{"compound": "initially bare NiAl(110), after adsorbing 13.0 I per nm²", "system": "0.92 nm² cell", "method": "r2SCAN+rVV10", "remark": "a rebuilt layer, which a real surface needn't reach; from a provisional projection", "mean ICOHP of the intact back bonds to Ni before the modification (surface Al bonded to 1 I of the added atoms) [eV]": -1.38, "mean ICOHP of the intact back bonds to Ni after the modification (surface Al bonded to 1 I of the added atoms) [eV]": -1.48}